Simulation summary

Formula  Space group  Case  Method  Remark  Result
the reaction HCOOH* → HCOO* + H* on Mo(321)  -  -  RPBE//rev-vdW-DF2  not checked against measurements  Δ_rE for separately adsorbed species -1.48 eV
gas-phase dissociation InMeI2 → InMeI + I  -  -  PBE0-D3(BJ)//ωB97X-D3(BJ)  not checked against measurements  BDE(0 K) 2.83 eV
aqueous [Fe(C4H5O6)(H2O)4]²⁺  -  octahedral, sextet, ligand bound by 1 alcohol OH and 1 carboxyl O, protonated at alcohol O, carboxyl O and coordinated alcohol O; ligand, in any protonation state: L-tartrate  B3LYP-D4/C-PCM with no outer waters  -  highest harmonic vibrational frequency 3798 cm-1
a-In2O3  -  O atom (neighbours In at 2.10 Å (which has 5 O), In at 2.17 Å (5 O), In at 2.27 Å (5 O), In at 2.39 Å (6 O); 2.72 Å from the defect) at an O vacancy (charge 0; the missing O was bonded to 4 In; nearest metals In at 2.0 Å, In at 2.0 Å, In at 2.4 Å, In at 2.7 Å and In at 4.0 Å)  r2SCAN with a full core hole  such values missed their lab check; a learned potential made the glass; it may ionize in a larger cell  E_onset(with defect) − E_onset(without defect) for the same atom's O K-edge absorption -0.16 eV; O K-edge XAS centroid shift vs. the same atom in the defect-free structure -0.25 eV
fragmentation of a free IrO molecule into the Ir⁻ anion and atomic oxygen upon electron capture  -  -  ωB97M-V//ωB97X-D3(BJ)  not checked against measurements; a ground state's spin is unsure  thermodynamic threshold energy at 0 K 3.15 eV
carbon (C)  Fd-3m  in hydrostatic tension  HSE06 on r2SCAN geometries  not checked against measurements  ideal isotropic tensile strength (estimated at the strain where the r2SCAN stress peaks) 89.6 GPa
amorphous InGaZnO4 (cooled at 270 K/ps)  -  Zn atom (bonded to 5 O; to 4 O without the defect; 3.71 Å from the defect) at interstitial H (charge -1; as a hydroxyl; nearest metals Ga at 2.5 Å, In at 2.7 Å, Zn at 3.0 Å, In at 3.4 Å and In at 3.5 Å)  LAK on r2SCAN geometries  such values missed their lab check; a learned potential made the glass; it may ionize in a larger cell; metals trap two of the electrons, and in HSE06 such forms are almost never as stable as charge +1  C_Q(⁶⁷Zn) 23.3 MHz
AlH2Cl adsorbed on Ru(0001)  -  -  rev-vdW-DF2  -  ZPE change on adsorption 0.04 eV; q_Bader(ads) 0.50 e; work function change upon adsorption at one adsorbate per 1.02 nm² 0.33 eV; wavenumber of the stiffest harmonic adsorbate mode 1712 cm-1
clean AlN (10-10) facet  -  reaction Zn (adatom) + Al (top layer) → Zn (top layer) + Al (adatom) (incorporation of an adatom), 1.23 nm² cell  HSE06-D3(BJ)//r2SCAN+rVV10  not checked against measurements  incorporation energy E_inc, negative for favourable incorporation 1.53 eV
clean Cu(111)  -  reaction SiMe3(NHSiMe3) → hmds* + H* (by N-H scission; SiMe3(NHSiMe3) = hexamethyldisilazane), 0.88 nm² cell, gas at 10 Pa  transition-state theory on r2SCAN+rVV10  this method missed its lab check on sticking probabilities; assumes that the H is carried off; crowded by its periodic images; with estimated vibrations  log₁₀ of the net reaction rate per surface site (s⁻¹) at 150 °C, side reactions ignored -10.1; log₁₀ of the net reaction rate per surface site (s⁻¹) at 250 °C, side reactions ignored -8.3; log₁₀ of the net reaction rate per surface site (s⁻¹) at 350 °C, side reactions ignored -7.1; log₁₀ of the net reaction rate per surface site (s⁻¹) at 450 °C, side reactions ignored -6.1
pristine α-Al2O3(0001)  -  Ta atom (in C8H24N4Ta; bonded to 4 N, and to O of the surface) of reacted Ta(NMe2)5 (split into C8H24N4Ta (on Al and O) and C2H6N (on Al)), coverage 0.73 per nm²  PBEsol ΔSCF on r2SCAN+rVV10 geometries  its lab check passed, but had no case like this; its calibration, in a metal, may not carry over; other products may be lower; less sure, as electrons probably drifted into a level that the hole pulls down; less sure for a transition metal in a compound  Ta 4f7/2 core-electron binding energy (CEBE) from the adsorbate-free substrate's vacuum level on a scale anchored to one measured line 30.46 eV
Si(111) with one chemisorbed chlorine atom on every atop site  -  recoil ejection of SiCl from the surface, kick 25° from the outward normal at a random open azimuth to the group SiCl as a whole, which has 3 Si-Si bonds to the surface and whose Si lies 2.06 Å below the highest atom, 1.15 nm² cell at 0 K, one trajectory after a recoil of 9.819 eV  r2SCAN molecular dynamics  -  maximum attractive force on the departing SiCl 4.07 eV/Å; upward displacement of the SiCl at maximum restoring force 1.00 Å; angle of departure from the surface normal as the recoiling SiCl comes clear 54 deg; tangential translational energy of the SiCl fragment as it breaks free of the surface 1.07 eV; internal kinetic energy E_kin,int of SiCl on clearing the surface 0.73 eV; total kinetic energy of the slab atoms at the moment the SiCl comes clear 0.94 eV
MgCp2 adsorbed on θ-TaN(0001), with a full layer of NH in the places of the next N  -  coverage 1.12 per nm², intact  rev-vdW-DF2  not checked against measurements; an idealized termination  adsorption energy (negative if bound) -0.48 eV
one Ni atom on substrate-free monolayer 1H-WSe2 with an isolated O_Se point defect in the top Se sublayer  -  where it lands from below  r2SCAN+rVV10  -  Bader effective charge of Ni, positive for electron loss 0.22 e; local magnetic moment on the Ni atom from Hirshfeld partitioning 0.00 μ_B; net spin magnetization 0 μ_B; minimum Ni–Se separation 2.21 Å; minimum Ni–W separation 2.56 Å
the reaction NH3* + F* → NH2* + HF* on N/Ti-terminated TiN(100)  -  -  rev-vdW-DF2  this method missed its lab check; freeing the products takes more than this barrier; a lower minimum lies just before the saddle; a reactant or product has no intact minimum  activation energy relative to the separately adsorbed reactants 1.81 eV
3C-silicon carbide  -  Si vacancy, net spin 2 μB at charge 0 and 3 μB at charge -1, in a metastable form at charge 0  HISS  may be a broken-symmetry spin state; such barriers missed their lab check, and real ones can be far lower  classical barrier for electron capture at charge state 0 (configuration-coordinate diagram) 0.48 eV; Marcus electron-capture barrier, q = 0 0.47 eV; classical barrier for hole capture at charge state -1 (configuration-coordinate diagram) 2.49 eV; hole capture barrier from Marcus theory (initial charge state -1) 2.44 eV